Simulation summary

[r²SCAN] Mo Σ7 (321)[-111] symmetric tilt GB (bcc) containing Au, Mo-site substitution at the loosest site, GB area per solute 0.93 nm² (remark: this method missed its lab check): segregation energy from a substitutional site in bulk Mo (negative if bound) = -0.90 eV